| crystal | symmetry | case | method | remark | result |
|---|---|---|---|---|---|
| hexagonal Mo3TiTe8 | P-6m2 | - | rVV10 | - | volume per atom 27 Å³/atom |
| AlNbO4 | Pbcn | -2.4% biaxial strain in the (001) plane | GGA-PBEsol | doubtful | harmonic average of the effective mass of holes over crystal directions 1.003 m_0 |
| hexagonal-diamond Ge | P63/mmc | -2.25% uniaxial strain along [11-20] | GGA-PBEsol | - | frequency of the lowest Γ-point optical mode (negative values denote imaginary frequencies) 45.92 cm⁻¹ |
| trigonal Ta2Nb | P-3m1 | - | r²SCAN | - | electronic density of states near the Fermi level (within about 0.2 eV) 1.232 states/eV per atom |